Simulation summary

Pd8Au2Te in C2/m was studied in r²SCAN, where its mean atoms-in-molecules (AIM) basin volume for Pd equals 15.3 Å^3, its mean atoms-in-molecules (AIM) basin volume for Au equals 17.4 Å^3 and its mean atoms-in-molecules (AIM) basin volume for Te equals 18.0 Å^3. Within r²SCAN, Ti4Pd in I4/mmm is found to have a mean atoms-in-molecules (AIM) basin volume for Ti of 15.0 Å^3 and a mean atoms-in-molecules (AIM) basin volume for Pd of 22.5 Å^3. Ca4Pd2N in I4/mmm was studied in r²SCAN, where its mean atoms-in-molecules (AIM) basin volume for Ca equals 14.8 Å^3, its mean atoms-in-molecules (AIM) basin volume for Pd equals 42.9 Å^3 and its mean atoms-in-molecules (AIM) basin volume for N equals 18.3 Å^3. Within r²SCAN, BaSr2Mg2 in P4/mbm is found to have a mean atoms-in-molecules (AIM) basin volume for Ba of 39.6 Å^3, a mean atoms-in-molecules (AIM) basin volume for Sr of 27.3 Å^3 and a mean atoms-in-molecules (AIM) basin volume for Mg of 55.8 Å^3.